KLaSn2Te6 (space group No. 123); PET-OMAD-S (machine-learned potential); c11: 36.72 GPa; c12: 36.33 GPa; c13: 24.79 GPa; c33: 56.86 GPa; c44: 0.06 GPa
B2 TaRu; DFT-PBE (remark: doubtful: the cell is unstable against strain in DFT); c11: 122.1 GPa; c12: 317.9 GPa; c44: 81.83 GPa
Y4As2Te3 (space group No. 187); DFT-PBE (remark: doubtful: the cell is unstable against strain in DFT); c11: 25.62 GPa; c12: 107.5 GPa; c13: 18.09 GPa; c33: 81.49 GPa; c44: 10.05 GPa
Ba2BiTaO6 (space group No. 148); SevenNet-0 (machine-learned potential) (remark: doubtful: the cell is unstable against strain in DFT); c11: 167.2 GPa; c12: 135.0 GPa; c13: 93.81 GPa; c33: 170.0 GPa; c44: 29.73 GPa
Au2InSn (space group P4/mmm); PET-OMat-S (machine-learned potential) (remark: doubtful: it relaxed to a cell whose proportions differ from the given one's by over 8%); c11: 68.35 GPa; c12: 68.42 GPa; c13: 65.53 GPa; c33: 74.24 GPa; c44: 1.73 GPa
Sn2CO2 (space group No. 119); PBE+D3(BJ) (remark: doubtful: the cell is unstable against strain in DFT); c11: 218.1 GPa; c12: 55.30 GPa; c13: 46.08 GPa; c33: 98.15 GPa; c44: -46.15 GPa
AuCl (space group No. 225); DFT-PBEsol (remark: doubtful: the cell is unstable against strain in DFT); c11: 43.82 GPa; c12: 83.00 GPa; c44: -4.39 GPa
PbZnS2 (space group No. 160); PET-OMat-S (machine-learned potential); c11: 63.93 GPa; c12: 29.84 GPa; c13: 19.37 GPa; c33: 46.02 GPa; c44: -12.15 GPa
NaBiO2 (space group No. 99); PBE+D3(BJ) (remark: doubtful: the cell is unstable against strain in DFT); c11: 31.92 GPa; c12: 166.9 GPa; c13: 15.21 GPa; c33: 38.52 GPa; c44: 11.85 GPa
ScInGe (space group No. 216); DFT-PBE (remark: doubtful: the cell is unstable against strain in DFT); c11: 16.73 GPa; c12: 60.15 GPa; c44: -27.72 GPa
Cu2ZrSiO6 (space group R3); MACE-MPA-0 (machine-learned potential); c11: 255.6 GPa; c12: 163.9 GPa; c13: 61.88 GPa; c33: 143.1 GPa; c44: -5.23 GPa
NaICl2 (space group No. 166); DFT-PBEsol (remark: doubtful: the cell is unstable against strain in DFT); c11: 11.96 GPa; c12: 25.31 GPa; c13: 5.40 GPa; c33: 21.02 GPa; c44: 7.92 GPa